Si⁰–Si²⁺–O diffusion pathway for oxygen at the interface between (001) silicon and SiO<sub>2</sub> (model B, entry 30: Si–Si = 2.37 Å, Si–O–Si = 143°)
functional: HSE06 (CP2K, on relaxed structures)
energy after the jump minus energy before: 5.65 eV
migration barrier E<sub>m</sub>: 6.04 eV